Calculated properties

1. Ni2AuGa (P4/mmm), neutral gold-on-nickel antisite (AuNi), 32-atom cell, from the pure elements: optB88-vdW (remark: doubtful: it includes the strain energy of another functional's geometry) E_form 0.85 eV
2. Ni5Ga2Sb (I4/mmm), (100) surface, 5.6 Å film: HSE06 calculated bandgap 0.00 eV
3. Sc2AlN3, (100) surface slab, about 11 Å thick ({211} on the underlying cubic axes), with In for the outermost Sc: PBEsol work function Φ 5.05 eV
4. (110)-oriented Mg2La3In surface (P4/mmm), 11.0 Å film: r2SCAN calculated bandgap 0.00 eV
5. ZrCl2I2 (P2/c), bromine dopant on a chlorine site (BrCl), 1 in 12: DD-r²SCANH calculated largest eigenvalue gap in the neighborhood of the Fermi level 3.896 eV, calculated HOMO-LUMO energy gap ΔE_HL 3.896 eV
6. InAlN2 (P3m1), under -0.75% of biaxial strain in the (0001) plane (on the ordered crystal's own axes): AM05 calculated largest eigenvalue gap in the neighborhood of the Fermi level 0.565 eV, calculated HOMO-LUMO energy gap ΔE_HL 0.565 eV [expt.: Al0.5In0.5N (alloy, wurtzite, P63mc): optical gap = 2.56 eV (film, sputtered on sapphire, degenerate n-type 10^20-10^21 cm-3, Burstein-Moss shifted)]
7. VAlF5 (Immm): GAM (remark: doubtful: it includes the strain energy of another functional's geometry) E_f -3.01 eV/atom
8. Ba2AgZn4Al3 (P-4m2), cadmium dopant on a silver site (CdAg), 1 in 4: r2SCAN ΔE_sub -0.05 eV
9. BiSb3S6 (P21/m): PBEsol (remark: doubtful) hole effective mass m_h* harmonically averaged over directions 1.066 mₑ
10. CdIn2SnO6 (R3), neutral cadmium-on-indium antisite (CdIn) (site 2 of 2), 30-atom cell, from the pure elements: MACE-MPA-0 (machine-learned potential) E_form 2.05 eV
11. Nb4InB2P (P-6m2), (11-20) surface, 4.9 Å film: PBEsol work function Φ 4.10 eV
12. Ru3Pt2Ni (Cm): SevenNet-l3i5 (machine-learned potential) V/N 14.1 Å3/atom
13. Zr3S2Se3Te (Cm), ultrathin sheet, 2 layers: mBEEF calculated bandgap 0.30 eV
14. MgSn3O4, neutral magnesium monovacancy (VMg) in a sheet, 32-atom cell, from the pure elements: HSE06 E_form 4.96 eV
15. Rh5Co7 (P3m1): optB86b-vdW DOS within ~0.4 eV of E_F 1.267 states/eV per atom, electron spin polarization in an energy window around E_F -13.86 %, largest single-site spin moment (m_max) 1.856 μB
16. (11-20)-oriented CdZn3Te4 surface (R3m), 10.9 Å film: PBEsol+D3 ionization energy 5.27 eV
17. BiRhBr6 (C2), ultrathin sheet, 3 layers: r²SCAN+D3(BJ) hole effective mass m_h* harmonically averaged over directions 2.339 mₑ
18. Ga5AlN6 (C222), neutral gallium monovacancy (VGa) (site 1 of 3), 24-atom cell: PBEsol (remark: doubtful: the cell, or its vacuum, may be too small for this result) total magnetic moment per cell 1 μB, largest single-site spin moment (m_max) 0.371 μB
19. AsSeCl (C2/m): PBEsol+D3 (remark: without LO-TO splitting) ω_max(Γ) 280 cm-1
20. Zn3Mo2O9 (P21/m), vanadium dopant on a molybdenum site (site 1 of 2), 1 in 4: LDA (remark: doubtful) total magnetic moment per cell 0.002 μB, largest single-site spin moment (m_max) 0.000 μB
21. (101)-oriented Hf4CuZn surface (P4/mcc), 7.9 Å film: HSE06 calculated bandgap 0.00 eV
22. IrO2 (P42/mnm), Pt substituting for Ir, 1 in 8: HSE06 ΔE_sub 0.99 eV
23. Sr3Ir4Sn4 (I-42m), neutral tin-on-strontium antisite (SnSr), 33-atom cell: r²SCAN+SOC DOS within ~0.4 eV of E_F 0.466 states/eV per atom
24. CaMgP2Te5Se (P1): PBE0 (remark: doubtful: it includes the strain energy of another functional's geometry) mixing enthalpy with respect to R3 CaMgP2Se6 and R3 CaMgP2Te6 4.728 meV/atom
25. Ta5MoN6 (P-6): optB88-vdW (remark: doubtful: it includes the strain energy of another functional's geometry) E_f -1.17 eV/atom
26. (001)-oriented PaCl4 surface (I41/amd), 5.6 Å film: PBEsol largest single-site spin moment (m_max) 1.105 μB
27. LaPd8Cu4 (C2/m): HSE06 DOS within ~0.4 eV of E_F 0.321 states/eV per atom
28. (101)-oriented Ta5Nb4Ru surface (P4/mmm), 9.5 Å film: PET-MAD-S 1.6 (machine-learned potential) specific surface energy 2.77 J/m^2
29. CaRh2Ge2 (I4/mmm), neutral Ge interstitial, 25-atom cell: r2SCAN maximum host-atom displacement 0.565 Å
30. layered perovskite Sr2RuO4 (I4/mmm), (100) surface, 5.7 Å film: HSE06 calculated bandgap 0.00 eV
31. InAl3As2Sb2 (Cm), Ga substituting for In, 1 in 4: BEEF-vdW ΔE_sub -0.26 eV
32. (11-20)-oriented Co2PdNi surface (P-6m2), 7.7 Å film: LDA (remark: doubtful: it includes the strain energy of another functional's geometry) specific surface energy 2.42 J/m^2